We ran r²SCAN on marcasite-type RuAs2 (remark: without LO-TO splitting) and found that its highest zone-center phonon is 303 cm⁻¹.